{"formula": "HfTaNb2N4", "sg": "P3m1", "case": "P3m1 order with 10% unlike pairs", "xc": "PBE", "energy difference ΔE with respect to the P-6m2 arrangement having 40% dissimilar-atom pairs [meV/atom]": 3.002}